Calculated properties

compound	space group	method	result
Bi(CO<sub>3</sub>)F	P-62m	r2SCAN meta-GGA	first-neighbor distance r(C–O) 1.28 Å; first-neighbor distance r(Bi–F) 2.30 Å
AcFeIrO<sub>6</sub>	P312	r2SCAN+U	ΔE<sub>hull</sub> 0.0 meV/atom; volumetric mass density 7.53 g/cc; DFT+SOC formation energy -1.956 eV/atom